DFT results

Task: estimate the r2SCAN meta-GGA result for Li$_{3}$Sc$_{4}$Cu$_{4}$BeGa$_{3}$ in #160.
Answer: crystal density 4.94 g/cc, cohesive energy 3.58 eV/atom and total density of states (TDOS) at E$_{F}$ 0.513 per eV per atom

Task: estimate the r2SCAN+U result for BaMnO2 in Pnma.
Answer: mean atomic volume 17.2 Å^3/atom